| compound | symmetry | case | method | remark | result |
|---|---|---|---|---|---|
| Si-I | - | H-C pair (H<sub>i</sub>–C<sub>i</sub>), net spin 1 μB at charge 0 and 0 μB at charge -1 | r²SCAN | one charge would lose its carrier to a band | mass-weighted atomic displacement between the relaxed 0 and -1 charge states 2.18 amu^½ Å; largest atom displacement on changing charge state, 0/-1 0.30 Å |
| 4-formula-unit SrTiO<sub>3</sub> perovskite supercell with 3 Ba substituted for Sr | - | lowest arrangement found, (001) film at +3% biaxial strain, space group Pmm2 | HSE06 on r2SCAN+rVV10 geometries | not checked against measurements; for one orientation of the dopants | computed E<sub>g</sub> 3.9 eV |
| dissociation of Co(CH<sub>3</sub>N(CH<sub>3</sub>)CH<sub>2</sub>CHN(CH<sub>3</sub>)CH<sub>3</sub>)Cl<sub>2</sub>* into CoCl<sub>2</sub>* and CH<sub>3</sub>N(CH<sub>3</sub>)CH<sub>2</sub>CHN(CH<sub>3</sub>)CH<sub>3</sub>* on Al/Co-terminated CoAl(110) | - | - | rev-vdW-DF2 | this method puts whole depositions too far uphill | ΔE<sub>rxn</sub> (species adsorbed separately) -0.25 eV |
| a-InGaZnO<sub>4</sub> | - | O atom (bonded to 2 In and 1 Zn; 2.87 Å from the defect) at interstitial H (charge -1; as H on metal; nearest metals Zn at 1.8 Å, In at 1.8 Å, In at 2.6 Å, In at 3.2 Å and Ga at 3.3 Å) | r²SCAN | such values missed their lab check; a learned potential made the glass; usually not the lowest form at this charge; includes a lasting rearrangement of the glass | ¹⁷O quadrupole coupling C_Q (eQV_zz/h) 3.97 MHz; asymmetry parameter of the nuclear quadrupole interaction 0.77 |
| gas-phase reaction HfCp2Cl2 + HOSiH2OSiH2OH → Hf(OSiH2OSiH2OH)Cp2Cl + HCl | - | second reactant: a molecular model of a pair of neighbouring silanols; surface modeled: silica | transition-state theory with Eckart tunneling on ωB97M-V//ωB97X-D3(BJ) | not checked against measurements; a proton relay through the neighboring OH wasn't searched, and can be far lower; a lower saddle may exist; overstated, as the saddle lies below the reactants | log10 P<sub>rxn</sub> (per collision, T = 100 °C, high-pressure limit) -6.2; log10 P<sub>rxn</sub> (per collision, T = 200 °C, high-pressure limit) -6.6; log10 P<sub>rxn</sub> (per collision, T = 300 °C, high-pressure limit) -6.9; log10 P<sub>rxn</sub> (per collision, T = 400 °C, high-pressure limit) -7.1 |
| a shorted capacitor of wurtzite AlN (0001) between Pt(111) electrodes | - | 12 cation planes thick, fcc Pt strained to fit the film, abrupt single-domain model, at the interface that the polarization points toward | r2SCAN+rVV10 | not checked against measurements; an electrode reconstructed | interfacial separation (outermost film cations to first electrode plane) 2.38 Å; corrugation of the electrode plane nearest the film 0.09 Å; Bader charge per unit area of the electrode half nearer the interface -6.80 e/nm²; average net Bader charge of the outermost N in the film -2.36 e; Δz<sub>max</sub> of the film's N beyond its outermost cations -0.58 Å |
| clean (111) surface of copper | - | tricarbonyl(trimethylenemethane)ruthenium adsorbed on a full inhibitor layer of pyridine (bound by pyridine → C5H4N* + ½ H2; 4.7 per nm²), 1.48 nm² cell, gas at 10 Pa | transition-state theory on rev-vdW-DF2//r2SCAN+rVV10 | not checked against measurements; with estimated vibrations | log10 θ<sub>mol</sub>,eq (fractional, non-reactive) at 250 °C -10.4 |
| a shorted capacitor of tetragonal (P4mm) KNbO3 (001) between IrO2-ended SrIrO3(001) electrodes | - | 17 cation planes thick, ending in KO, cubic perovskite SrIrO3 strained to fit the film, abrupt single-domain model, at the interface that the polarization points toward | r2SCAN+rVV10 | not checked against measurements | interfacial separation (outermost film cations to first electrode plane) 2.02 Å; corrugation of the electrode plane nearest the film 0.25 Å; Bader charge per unit area of the electrode half nearer the interface 0.10 e/nm²; average net Bader charge of the outermost O in the film -1.09 e; Δz<sub>max</sub> of the film's O beyond its outermost cations -0.12 Å |
| alpha-Al<sub>2</sub>O<sub>3</sub> | R-3c | Rh atom occupying an Al lattice site, neutral | HSE | - | shortest Rh–O distance around Rh (×6) 2.00 Å; Rh–O bond-stretching force constant (6 nearest O neighbours) 12.5 eV/Å² |
| gas-phase reaction ReI2 → ReI + I | - | - | ωB97M-V//PBE0-D3(BJ) | a ground state's spin is unsure | bond dissociation enthalpy, ΔH_298 316.9 kJ mol⁻¹; free energy change ΔG for the reaction at 298 K, 1 bar 278 kJ mol⁻¹; free energy change ΔG for the reaction at 500 K, 1 bar 249 kJ mol⁻¹; free energy change ΔG for the reaction at 700 K, 1 bar 220 kJ mol⁻¹ |
| gas-phase reaction AuMe3(PMe3) + H2O → AuMe2(OH)(PMe3) + CH4 | - | - | CCSD(T)//PBE0-D3(BJ) | not checked against measurements; the barrier from the reactants' complex may be much higher | enthalpy of activation at 298 K (one step, relative to separated reactants) 139.5 kJ mol⁻¹ |
| amorphous multicomponent oxide with In, Ga and Zn cations in a mole ratio of 1:1:4 | - | O atom (bonded to 3 In and 1 Zn; 3.88 Å from the defect) at interstitial H (charge +1; as a hydroxyl; nearest metals Ga at 2.4 Å, Zn at 2.6 Å, In at 2.6 Å, Ga at 3.1 Å and Ga at 3.5 Å) | r²SCAN | not checked against measurements; a learned potential made the glass; without the cell's charged background, about 0.2 eV higher per unit of positive charge; with the core hole its sign may differ | initial-state O 1s core-level shift (CLS) from the mean O binding energy in the defect-free film -0.12 eV; O 1s binding energy shift in the initial-state approximation, relative to the same atom without the defect 0.18 eV |
| the aqueous equilibrium [MoF(OH)3(H2O)2] + HF ⇌ [MoF2(OH)2(H2O)2] + H2O | - | - | r2SCAN-D4/SMD//B3LYP-D4 with no outer waters | not checked against measurements, and ωB97M-V/SMD's mean absolute error on binding constants is 8.1 log units | log K at 25 °C 7.9 |
| gas-phase electron-impact dissociative ionization Si<sub>2</sub>H<sub>5</sub>Cl + e⁻ → H⁺ + SiH<sub>3</sub>SiHCl + 2e⁻ | - | parent molecule: chlorodisilane | ωB97M-V//ωB97X-D3(BJ) | not checked against measurements | thermodynamic threshold (T = 0 K) 17.22 eV |
| aqueous HO<sub>2</sub>⁻ oxidation of the Si–Ge bond in SiGe below its native oxide (modeled by the cluster Si(OSiH<sub>3</sub>)<sub>3</sub>-GeH<sub>3</sub>) | - | 3 further explicit waters, etchant at 1 mol/L, multistep oxidation | LC-ωPBE-D3(BJ)/SMD//B3LYP-D4 | this method missed its lab check | free energy of the pre-reaction complex with respect to the isolated reactants at 25 °C 23.0 kJ mol⁻¹; G(adduct intermediate) − G(separated reactants) at 25 °C -0.8 kJ mol⁻¹; ΔG(isolated reactants → TS2) at 25 °C (Ge-O formation, Si-Ge and O-O cleavage and H transfer in TS2) 60.5 kJ mol⁻¹; relative free energy of the product complex (PC) at 25 °C, with the sum of the isolated reactants set to zero -468.5 kJ mol⁻¹ |
| anatase TiO<sub>2</sub> | I4<sub>1</sub>/amd | Ru interstitial, with the pure elements as reservoirs | HSE | a lower state may be missing; the guest may have taken a host atom's site; a hybrid suits this metal reservoir poorly; not checked against measurements | midgap formation energy -1.50 eV; defect charge state q (E<sub>F</sub> at midgap) 4 e; formation energy E<sub>f</sub> of the defect with charge +5 for a Fermi level at the top of the valence band -10.54 eV; formation energy E<sub>f</sub> of the defect with charge +4 for a Fermi level at the top of the valence band -8.87 eV |
| gaseous Rh(PF3)2 | - | name: bis(trifluorophosphine)rhodium | binary-encounter-Bethe (BEB) theory on Hartree-Fock orbitals with an ωB97M-V threshold | not checked against measurements; its ionization threshold is unsure; Hartree-Fock's electronic state may differ from DFT's | rate coefficient for ionization by electron impact (Maxwell–Boltzmann distribution, k_BT_e = 2 eV) 3.3e-16 m³/s; rate coefficient for ionization by electron impact (Maxwell–Boltzmann distribution, k_BT_e = 3 eV) 2.3e-15 m³/s; rate coefficient for ionization by electron impact (Maxwell–Boltzmann distribution, k_BT_e = 5 eV) 1.5e-14 m³/s; rate coefficient for ionization by electron impact (Maxwell–Boltzmann distribution, k_BT_e = 10 eV) 8.1e-14 m³/s |
| orthorhombic Pca2_1 HfO<sub>2</sub>:Ce with Ce on 12.5% of cation sites and the dopants put into adjacent cation planes in turn, the planes normal to the polar phase's c axis | - | stress-free, Hf28Ce4O64 cell, uniform polarization reversal with oxygen crossing the cation planes, through Pbcm | r²SCAN | not checked against measurements | energy barrier to polarisation reversal, ΔE<sub>b</sub> 175.9 meV per formula unit; ΔE(reversed − initial), same dopant site occupancy -0.1 meV per formula unit; spontaneous polarisation along c, taken as half the switched charge 72.6 μC/cm² |
| CN/ZrSi<sub>2</sub>(021) adlayer (Si-terminated substrate, axes c < a < b) | - | 0.92 nm² cell | RPBE//rev-vdW-DF2 | not checked against measurements | adsorbate formation energy, averaged over all adsorbates at 1.1/nm², with respect to CH<sub>4</sub>(g), NH<sub>3</sub>(g) and H<sub>2</sub>(g) 2.36 eV; adsorbate formation energy, averaged over all adsorbates at 3.3/nm², with respect to CH<sub>4</sub>(g), NH<sub>3</sub>(g) and H<sub>2</sub>(g) 2.41 eV |
| oxidative addition reaction CuI + HCl → CuHClI in the gas phase | - | - | PBE0-D3(BJ)//ωB97X-D3(BJ) | the same calculation in ωB97M-V missed its lab check on transition metals' reaction enthalpies; a species has a lower, rearranged form; the path may end in a higher isomer of the product; a species is a high-lying triplet, not what would really form | ΔH of reaction at 298 K 135.5 kJ mol⁻¹ |
| the gas-phase ion-pair formation e⁻ + HfF2(OH)2 → HfF2(OH)⁺ + OH⁻ + e⁻ | - | - | CCSD(T)//ωB97X-D3(BJ) | not checked against measurements | thermodynamic threshold (T = 0 K) 11.44 eV |
| reaction Rh(EtCp)(chd)(g) + 9/4 CH3CH2OH(g) → Rh(s) + 9/4 CH2CO(g) + 13/2 C2H4(g) | - | chd: 1,3-cyclohexadiene | optB88-vdW//rev-vdW-DF2 | this method missed its lab check, putting depositions too far uphill | reaction energy (electronic) 6.13 eV; free energy change of the reaction at 200 °C, 1 bar of each gas 0.92 eV; free energy change of the reaction at 300 °C, 1 bar of each gas -0.02 eV; free energy change of the reaction at 400 °C, 1 bar of each gas -0.96 eV |
| dissociation of adsorbed CH<sub>2</sub>C into adsorbed CHC and H on Mo(110) | - | - | rev-vdW-DF2 | the saddle is mainly another motion than the bond's breaking | C–H distance in the transition state, breaking bond 1.19 Å; modulus of the imaginary harmonic frequency of the transition structure on a rigid slab 138 1/cm; Q<sub>ads</sub>^TS (Bader, net) -1.20 e; change in forward activation energy on including zero-point energy -0.03 eV |
| GaAs (F-43m) at a substitutional S doping level of 6.9×10²⁰ cm⁻³ (As-site dopant fraction x = 3.12%) | - | periodic array of neutral dopants, at the undoped r2SCAN lattice, no spin-orbit coupling | LAK on r2SCAN geometries | not checked against measurements | M<sub>rms</sub>·V<sub>cell</sub> for dopant scattering of electrons (q = 0.96 Å⁻¹, states 0.42 eV from E<sub>c</sub>) 110 eV Å³ |
| zinc-blende GaP | F-43m | Mo on Ga's site, charge -1, no free-carrier scattering, 1e20 defects/cm³ | r2SCAN + T-matrix and Boltzmann transport | this method missed its lab check on dopants that give free carriers; the defect's scattering is probably a little low | reduction in lattice thermal conductivity at 300 K 22 %; Δ(1/κ) at 300 K 2.7 m K/kW |
| gas-phase reaction BMe2 → BMe + Me | - | - | ωB97M(2)//PBE0-D3(BJ) | not checked against measurements | bond dissociation enthalpy, ΔH_298 316.4 kJ mol⁻¹ |
| gaseous Zn(NEtMe) | - | name: (ethylmethylamido)zinc | ωB97M-V without VV10//ωB97X-D3(BJ) | - | permanent dipole moment 0.39 D |
| gaseous Pt(PF3)4 | - | name: tetrakis(trifluorophosphine)platinum | ωB97M-V//ωB97X-D3(BJ) | - | Pt 5d character of the orbital vacated on vertical ionization 37 %; P 3p character of the orbital vacated on vertical ionization 24 %; P 3s character of the orbital vacated on vertical ionization 18 %; F 2p character of the orbital vacated on vertical ionization 13 %; proportion of the orbital vacated on vertical ionisation lying outside the occupied shells of the free atoms 7 %; √⟨r²⟩ of the orbital emptied upon vertical ionization 1.9 Å |
| beta-Si<sub>3</sub>N<sub>4</sub> | - | Ta atom occupying a Si lattice site, charge 0, spin 1/2, about Cs symmetry, nucleus: Si with 4 N at 1.69 to 1.77 Å, 2.97 Å from the atom with the most spin | r2SCAN on HSE06 geometries | the isotropic part lacks core polarization | isotropic ²⁹Si hyperfine parameter A<sub>iso</sub> -45.1 MHz; silicon-29 dipolar hyperfine coupling constant (A∥ − A<sub>iso</sub>)/2 -1.38 MHz |
| baddeleyite-type HfO<sub>2</sub> | - | P atom occupying an O lattice site, on the O site with 3 Hf neighbours at a mean 2.08 Å, net spin 0 μB at charge +7 and 1 μB at charge +6 | HISS | it has rearranged away from the named sites; one charge is never the lowest (negative U); an unsure charge correction; such values missed their lab check | emission bandwidth at 0 K for electron capture by a center of charge +7 0.42 eV |
| gaseous AlHMeCl⁻ | - | doublet, anion of: chlorohydrido(methyl)aluminium | ωB97X-D3(BJ) | - | Hirshfeld spin on the Me ligand 0.09; integrated spin density on the Cl atom (Hirshfeld partitioning) 0.06 |
| BCl<sub>3</sub> adsorbate on a clean bixbyite Y<sub>2</sub>O<sub>3</sub>(111) slab | - | coverage 0.52 per nm², intact | r2SCAN+rVV10 | not checked against measurements; at best metastable, as a reacted form is lower in r2SCAN+rVV10 | adsorbate binding energy E<sub>b</sub> (more negative = stronger binding) -3.46 eV |